DFT results

Formula	Symmetry	Case	Functional	Remark	Result
zinc-blende indium phosphide	F-43m, cubic	silicon–oxygen complex (Si_{In}–O_{P}), charge +2, atom: O with 1 Si at 1.63 Å and 1 In at 2.26 Å, part of the defect	PBEsol ΔSCF on r²SCAN geometries	such values missed their lab check; one k-point can split like atoms by about 0.3 eV	O 1s core-level shift with respect to O_P in the +1 charge state 0.16 eV
HfZrO4	Pc	W on Hf's site next to a vacancy of O, polar orthorhombic phase, Hf and Zr in alternate (001) planes, charge +3, spin 1/2, on the O site with 2 Hf and 2 Zr at a mean 2.19 Å, about C1 symmetry, nucleus: W with 6 O at 1.81 to 2.13 Å, part of the defect and with the most spin	DFT-HSE06	transition-metal guests' couplings missed their lab check; the orbital term is left out, and may be large; the isotropic part lacks core polarization; in a test radical the isotropic part was over 25% off the all-electron value	b(¹⁸³W) (hyperfine tensor with A∥ = a + 2b) -35.3 MHz
acid hydrolysis of the Si–O bond in the SiGe cluster model SiH2(GeH3)-OH by aqueous H3O⁺	-	with 3 extra explicit water molecules and 1 M etchant, via an associative route	ωB97M-V/SMD//B3LYP-D4	this method missed its lab check; probably too high, as the hydronium must stay beside the bond	maximum Gibbs energy rise from the reactants or any minimum to a later transition state at 25 °C 48.1 kJ mol⁻¹; log10 of the per-bond transition state theory rate in s⁻¹ at 25 °C in 1 M etchant 4.4; log_10 of the per-bond second-order Eyring rate constant (M⁻¹ s⁻¹) at 25 °C in the dilute limit 4.4
single Ge adatom on Ge(100)-(2×1), with one H on each dimer atom	-	-	DFT-PBEsol	the same calculation in r2SCAN+rVV10 missed its lab check on barriers	activation energy for adatom hopping along the easiest direction 0.868 eV; ΔE_hop, second easiest direction 1.127 eV
interstitial Cl in non-crystalline Ga-Zn oxide of metal ratio Ga:Zn = 5:1	-	site where it relaxes to chloride at q = -1, with Cl–Zn bonds of 2.24 and 2.45 Å, Fermi level at the CBM, referenced to ½Cl2	HSE06 (relaxed in HSE06)	a learned potential made the glass; not checked against measurements; one site in one model; includes a lasting rearrangement of the glass	defect formation energy, q = -1 -1.18 eV
Ir(100) surface reaction Ir(cyclo[CCH2CH2CHCHCH2CH2CH])(MeCp)* → Ir(MeCp)* + cyclo[CCH2CH2CHCHCH2CH2CH]*	-	-	harmonic transition-state theory on rev-vdW-DF2	this method missed its lab check on barriers; an adsorbate's ring lies on the surface, and has nearly left its metal; a much lower path may exist; no saddle, and the path may rise further	200 °C forward rate constant, log10(k/s⁻¹) 2.4; 300 °C forward rate constant, log10(k/s⁻¹) 4.4; 400 °C forward rate constant, log10(k/s⁻¹) 5.8
hafnium diselenide	P-3m1, trigonal	cleavage on the (0001) plane, 1T polytype, cleaved between atomic planes 3.10 Å apart, Se-terminated on both sides	r²SCAN+rVV10	-	cleavage stress σ at an opening of 1.05 Å (unrelaxed) 1.29 GPa; cleavage stress σ at an opening of 1.4 Å (unrelaxed) 1.02 GPa; cleavage stress σ at an opening of 1.9 Å (unrelaxed) 0.68 GPa; cleavage stress σ at an opening of 2.6 Å (unrelaxed) 0.40 GPa; cleavage stress σ at an opening of 3.6 Å (unrelaxed) 0.20 GPa
bixbyite In2O3	Ia-3	Au on In's site, on the In site with 6 O neighbours at a mean 2.19 Å, net spin 1 μB at charge +1 and 0 μB at charge 0, in a metastable form at charge +1	HISS	one charge is never the lowest (negative U); this method missed its lab check	transition level ε(1+/0) measured from the VBM 1.32 eV; transition level ε(1+/0) measured down from the CBM 2.23 eV
amorphous In-Zn mixed oxide with a molar In-to-Zn ratio of 1:5	-	O atom (bonded to 4 Zn; 3.97 Å from the defect) at interstitial H (charge +1; as a hydroxyl; nearest metals Zn at 2.3 Å, Zn at 2.4 Å, Zn at 2.5 Å, Zn at 2.5 Å and Zn at 2.8 Å)	DFT-r2SCAN	not checked against measurements; a learned potential made the glass; without the cell's charged background, about 0.2 eV higher per unit of positive charge; with the core hole its sign may differ	O 1s binding energy shift without final-state effects, relative to the O average in the defect-free film 0.02 eV; initial-state contribution to the O 1s binding energy shift, referenced to the same atom with no defect present -0.05 eV
vacant O site near the boundary between non-crystalline Y2O3 and non-crystalline SiO2	-	2.7 Å deep in the a-Y2O3 layer measured from interface 1, bonded to 4 Y	HISS	one site in one model; a nearby site is lower; a lower state of another sort isn't counted; the same calculation in HSE06 missed its lab check	disproportionation energy U_eff for 2 D^q → D^(q+1) + D^(q−1), q = 0 0.87 eV
monoclinic hafnia	P2_1/c, monoclinic	zirconium–sulfur complex (Zr_{Hf}–S_{O}), charge +2, on the O site with 3 Hf at 2.04 to 2.14 Å, atom: S with 1 O at 1.71 Å, 1 Zr at 2.50 Å and 4 Hf at 2.51 to 3.34 Å, part of the defect	HSE06 ΔSCF on r²SCAN geometries	such values missed their lab check, which had only other elements	S 2p core-level shift with respect to S_O in the 0 charge state 3.28 eV
β-silicon nitride	P6_3/m, hexagonal	osmium substituting for silicon (Os_{Si}), charge +1, spin 1/2, about Cs symmetry, nucleus: N with 2 Si at 1.73 to 1.75 Å and 1 Os at 1.88 Å, 1.88 Å from the atom with the most spin, mean of 2 alike	DD-PBE0 on HSE06 geometries	the sign means little, as η is near 1	¹⁴N quadrupole coupling constant e²qQ/h -1.55 MHz
MgAl2O4 with an amorphous structure	-	reaction Al-O + HF → Al-F + H-O of one molecule with one Al-O bond, post-reaction, one 1.73 Å Al–O bond taken as typical, attacked Al bonded to 4 O, leaving O to 2 Al and 2 Mg angled at 118°, 127°, 130° from the bond	r²SCAN+rVV10	a learned potential made the glass; other bonds change too; the molecule falls apart with no barrier; the attacked bond doesn't fully break	leaving-group distance d(Al–O_lg) at the attacked Al 1.82 Å; separation between the Al under attack and the incoming molecule's F 1.82 Å; F–H distance (F from the molecule, H the transferred atom) 3.05 Å; O(leaving)–H(transferred) distance 0.99 Å
palladium diffusion along the coincidence-site-lattice interface between copper (111) and nitrogen-terminated TiN(111)	-	commensurate 4:3 interface supercell, rotated 30°, TiN strained -2.4%/-2.4%	RPBE	the same calculation in r2SCAN missed its lab check; an idealized interface	E_a along [-101], with any defect formation energy included 0.91 eV; E_a along [1-21], with any defect formation energy included 0.91 eV; activation energy difference relative to bulk diffusion, along the easiest direction -0.91 eV; activation enthalpy of s·δ·D_gb relative to volume diffusion, lowest-energy direction -0.94 eV
one Br atom on free-standing monolayer h-BN with a four-atom hole (one N and its three neighbours) whose 6 rim atoms each carry one H	-	-	r²SCAN+rVV10	r2SCAN+rVV10 missed the one such barrier measured; the atom probably desorbs more easily than it passes	penetration barrier through the sheet from the landing site 1.79 eV; E_pen from the most stable site 1.83 eV
low-quartz SiO2(0001) slab, 9.7 geminal silanols per nm², after OH → Cl exchange at 0.7 per nm²	-	recoil ejection of SiCl(OH) from the surface, center-of-mass impulse on SiCl(OH) along the outward normal, with its Si atom 1.60 Å below the highest atom and 2 Si-O bonds to the substrate, cell area 1.44 nm², T = 0 K	RPBE on r²SCAN geometries	not checked against measurements	unrelaxed removal energy of neutral SiCl(OH) (all atoms fixed) 9.44 eV
TiO2/SiO2 superlattice (anatase structure, (100) orientation)	-	3 and 1 cation planes in turn, stress-free, space group Pmma, the ideal anatase cell's axes	PBEsol on r²SCAN+rVV10 geometries	not checked against measurements	mean Z*_aa(Ti) 5.85 e; average Born effective charge of Ti along the b axis 6.55 e; mean Born effective charge Z*_cc of Ti 5.35 e; mean Z*_aa(Si) 4.99 e; average Born effective charge of Si along the b axis 3.99 e; mean Born effective charge Z*_cc of Si 4.37 e
hydroxylated α-Al2O3(0001), with 15.3 bridging OH per nm²	-	Br atom (in AlBr2; bonded to Al; accepting an H bond from O; one of 2 alike) of the adsorbed product of the step O-H* + AlBr3 → O-AlBr2* + HBr, coverage 0.73 per nm²	r²SCAN ΔSCF on r²SCAN+rVV10 geometries	not checked against measurements; the product may have lower forms	ΔBE(Br 3d5/2) vs. Br bonded to Al in AlBr3(g) -3.89 eV; initial-state contribution to the Br 3d5/2 core-level shift relative to Br bonded to Al in gas-phase AlBr3 -2.90 eV; Br 3d5/2 BE shift due to final-state effects, referenced to Br bound to Al in AlBr3 vapor -0.99 eV
abstraction Sn(CH3)4(g) + Cl(g) → Sn(CH2)(CH3)3(g) + HCl(g)	-	-	ωB97M-V//ωB97X-D3(BJ)	-	H(products) − H(reactants) at 298 K -1.5 kJ mol⁻¹; Gibbs free energy of reaction at 100 °C and 1 bar -22.3 kJ mol⁻¹; Gibbs free energy of reaction at 200 °C and 1 bar -27.9 kJ mol⁻¹; Gibbs free energy of reaction at 300 °C and 1 bar -33.6 kJ mol⁻¹; Gibbs free energy of reaction at 400 °C and 1 bar -39.2 kJ mol⁻¹
hydrogen interstitial defect in amorphous In-Al-Zn oxide of metal composition In:Al:Zn = 3:1:2	-	realization no. 5 of the 154-atom cell	HISS	a learned potential made the glass; the activation energy is too high, to judge by measurements on In-Ga-Zn oxides	long-range diffusion barrier relative to the most stable site, q = +1 1.34 eV
dissociation of adsorbed SiF4 into adsorbed SiF3 and adsorbed F on the Si-terminated (011) surface of PtSi (b < a < c setting) precovered with 10.1 Si per nm²	-	1.58 nm² of surface per periodic cell	rev-vdW-DF2	this method missed its lab check on clean surfaces' barriers; the clean surface was searched harder than the layer	difference in gas-referenced transition-state energy between the covered and clean surfaces (covered − clean) -0.06 eV
gaseous RhH(hfac)(NH2)(CO)2	-	hfac: hexafluoroacetylacetonate	ωB97X-D3(BJ)	-	permanent electric dipole moment (μ) 3.99 D
diamond cubic silicon	-	sulfur–gold complex (S_{Si}–Au_{Si}), charge +1, spin 1, about C3v symmetry, nucleus: Si with 3 Si at 2.33 to 2.34 Å and 1 Au at 2.40 Å, 2.4 Å from the atom with the most spin, mean of 3 alike	DFT-HSE06	the ground state is unsure; the isotropic part lacks core polarization	²⁹Si A-tensor principal component of least magnitude -34.3 MHz; ²⁹Si A-tensor principal component of second-largest magnitude -34.5 MHz; ²⁹Si principal hyperfine coupling constant of largest magnitude -80.5 MHz
hydrogen-terminated InN(0001) surface	-	reaction H* + H* → H2(g) (recombinative desorption) at two neighbouring top atoms (In-H and In-H), 0.75 ML H coverage, 1.30 nm² surface cell	HSE06-D3(BJ)//r²SCAN+rVV10	r2SCAN+rVV10 missed its lab check on barriers; its electronic state is in doubt	reverse activation barrier measured from the adsorbed final state 0.67 eV